Calculated properties

Q: What does r2SCAN, of the electrons alone, at long wavelengths give for SrNbO2N in I4cm?
A: The index of refraction is 2.338 and the birefringence is 0.116.